DFT results

compound  system  functional  remark  result
gas-phase silylation Ir(acac)(CO)2 + SiHCl3 → Ir(SiCl3)(CO)2 + Hacac  Hacac: acetylacetone (enol), acac: acetylacetonate  PW6B95-D3(BJ)//ωB97X-D3(BJ)  not checked against measurements  enthalpy change of the reaction at 298 K 99.2 kJ/mol
gas-phase reaction Al(iPr-amd)(CH3)2 → Al(CH3)3 + CH3CH(CH3)NCNCH(CH3)CH3  iPr-amd: N,N'-diisopropylacetamidinate  r2SCAN-D4//PBE0-D3(BJ)  not checked against measurements  reaction enthalpy Δ_rH at T = 298 K 261.7 kJ/mol
gas-phase reaction Mo(C6H6)2 → Mo(C6H6) + C6H6  -  rev-vdW-DF2//PBE0-D3(BJ)  not checked against measurements  reaction enthalpy Δ_rH at T = 298 K 344.9 kJ/mol
gas-phase reaction Ru(C6H6)(tmm) → Ru(tmm) + C6H6  tmm: trimethylenemethane  ωB97M(2)//PBE0-D3(BJ)  not checked against measurements; far from the other functionals  reaction enthalpy Δ_rH at T = 298 K 340.8 kJ/mol
the gas-phase reaction BMe3 + H2O → BMe2(OH) + CH4  -  CCSD(T)//PBE0-D3(BJ)  -  reaction enthalpy ΔH_r at T = 298 K -136.2 kJ/mol
gas-phase reaction Al(acac)Cl2 → Al(CH3)Cl2 + CH3C(O)CHCO  acac: acetylacetonate  rev-vdW-DF2//PBE0-D3(BJ)  not checked against measurements  reaction enthalpy Δ_rH at T = 298 K 339.6 kJ/mol
homogeneous gas-phase conversion of WF6 to W(N(CH3)2)F5 by ligand exchange with Al(N(CH3)2)3 releasing Al(N(CH3)2)2F  -  r2SCAN-D4//ωB97X-D3(BJ)  not checked against measurements  enthalpy change of the reaction at 298 K -83.9 kJ/mol
gas-phase reaction GeH3(NMe2) → GeH2 + HNMe2  -  ωB97M(2)//PBE0-D3(BJ)  not checked against measurements  reaction enthalpy ΔH_r at T = 298 K 154.7 kJ/mol